Ti2NbMoS8 in Pmm2
functional: rev-vdW-DF2
volume: 18.7 Å³ per atom

MgHg2S3 in Cm, Cm order
functional: TASK
onset of strong absorption (10 per μm): 2.706 eV
reflectance at 589 nm: 18.84 %
refractive index at 589 nm: 2.507
extinction coefficient at 589 nm: 0.238
refractive index at 193 nm: 1.811
extinction coefficient at 193 nm: 0.308

CoRh2Te2Se2 in Imma
functional: PET-OMAD-S (machine-learned potential)
remark: without LO-TO splitting
highest zone-center phonon frequency: 272 cm⁻¹

CClN in I4mm
functional: r2SCAN+D4
remark: doubtful
hole mass (harmonic mean over directions): 1.681 m_e

FeCuO₃ in R-3
functional: PBEsol
formation energy: -1.03 eV per atom

LiCd₂AlSe₄ in I-4
functional: PET-MAD-S 1.6 (machine-learned potential)
shear modulus (Hill average): 18.44 GPa
Young's modulus (Hill average): 48.49 GPa
elastic constant C11: 59.12 GPa
elastic constant C12: 37.36 GPa
elastic constant C13: 35.49 GPa
elastic constant C33: 58.27 GPa

Co6Sn5Al in Cmmm
functional: PBEsol
density of states within about 0.4 eV of the Fermi level: 0.672 states/eV per atom
spin polarisation near the Fermi level: -40.21 %
shear modulus (Hill average): 30.76 GPa
Young's modulus (Hill average): 86.16 GPa
largest spin moment on one atom: 0.720 μB
Poisson's ratio (Hill average): 0.401

Pt₂In in P6₃/mmc
functional: r2SCAN
formation energy: -0.42 eV per atom

Rh₄CoSi₂ in R-3m, moments aligned ↑↑↓
functional: HSE12s
largest spin moment on one atom: 2.425 μB

Ga3Sn2 in R-3m
functional: MACE-MPA-0 (machine-learned potential)
formation energy: 0.05 eV per atom

SnH₄ in I-43m
functional: MACE-MPA-0+D3(BJ) (machine-learned potential)
formation energy: 0.19 eV per atom

TiNiCu₂ in P2₁/m, (001) biaxial strain, ε = +0.5%
functional: HSE06
density of states within about 0.2 eV of the Fermi level: 0.304 states/eV per atom
energy relative to the unstrained cell: 0.457 meV/atom
mean in-plane stress, positive in tension: 1.281 GPa

Mg8S3O2SeTe2 in Pmm2
functional: SevenNet-l3i5 (machine-learned potential)
remark: doubtful: it relaxed to a cell whose proportions differ from the given one's by over 8%
lowest optical phonon at the zone centre (negative if imaginary): -28.19 cm⁻¹

La₄GeSi₃ in Pmm2, (001) biaxial strain, ε = +1.5%
functional: HSE06
density of states within about 0.2 eV of the Fermi level: 0.664 states/eV per atom
energy relative to the unstrained cell: 5.766 meV/atom
mean in-plane stress, positive in tension: 2.378 GPa

Cr3Si-type Mo₃Si, (001) biaxial strain, ε = +1.5%
functional: PET-OMAD-S (machine-learned potential)
energy relative to the unstrained cell: 10.60 meV/atom
mean in-plane stress, positive in tension: 7.722 GPa

Y2Co5P2 in P4/mmm, +3% biaxial strain in the (001) plane, other dimensions held
functional: PBEsol+DMFT
calculated band gap: 0.00 eV

Co₂FeNi₆ in C2/m
functional: BLYP
density of states within about 0.2 eV of the Fermi level: 1.079 states/eV per atom
spin polarisation near the Fermi level: -70.77 %
largest spin moment on one atom: 2.639 μB

V₃Co₇ in C2/m, (100) biaxial strain, ε = +1%
functional: SCAN+rVV10
density of states within about 0.2 eV of the Fermi level: 0.839 states/eV per atom

TiGeO₄ in I4₁/amd, lattice fixed to that of ZrGeO₄
functional: HSE06
mean electron effective mass: 2.62 electron masses

Cs₂CaZn₂S₄ in C2/m
functional: GW (G₀W₀@r2SCAN)
calculated band gap: 4.23 eV

WRu5Al4 in P4/mmm
functional: PET-OMat-S (machine-learned potential)
shear modulus (Hill average): 94.25 GPa
Young's modulus (Hill average): 245.5 GPa
elastic constant C11: 288.7 GPa
elastic constant C12: 142.5 GPa
elastic constant C13: 176.5 GPa
elastic constant C33: 302.1 GPa

Pb₂Zn₅S₅Se₂ in R3m
functional: r2SCAN
density: 5.213 g/cm³
mean distance to the nearest neighbour: 2.433 Å
lattice constant a: 3.942 Å
lattice constant c: 75.22 Å
mean distance from the Pb site to its 4 nearest neighbours: 2.850 Å

Sr2TaNO3 in Immm, +1.5% biaxial strain in the (001) plane
functional: r2SCAN
energy relative to the unstrained cell: 6.194 meV/atom
mean in-plane stress, positive in tension: 4.552 GPa

V₄W in R-3m, under 1.5 GPa
functional: PBEsol
volume: 13.4 Å³ per atom

ScAl₃S₄F₄ in P3m1
functional: HSE06+D3
calculated band gap: 4.65 eV

Na₄NiPtSe₄ in Cm
functional: HSEsol
calculated smallest direct gap: 2.283 eV

Cs2CrF5 in P4/mmm
functional: PBEsol+DMFT
largest lasting moment of a d shell in the paramagnet: 2.927 μB
largest instantaneous moment of a d shell: 3.010 μB

CdGa₄Sb₄Se in R3m, (0001)-plane biaxial strain: +1.6%, cell clamped out of plane
functional: r2SCAN
energy relative to the unstrained cell: 5.436 meV/atom
mean in-plane stress, positive in tension: 1.937 GPa

Ba₂FeTaO₆ in P4/mmm, P4/mmm configuration, 67% heteroatomic pairs
functional: mBEEF
remark: not the ground state
largest spin moment on one atom: 4.145 μB

Li₂GeF₆ in P321
functional: HISS
remark: doubtful
hole mass (harmonic mean over directions): 5.005 m_e

HfV₃O₈ in C2/m
functional: r2SCAN
net magnetic moment: 0.25 μB per atom

Pb₄HgSe₅ in R-3m
functional: PET-MAD-S 1.6 (machine-learned potential)
formation energy: -0.57 eV per atom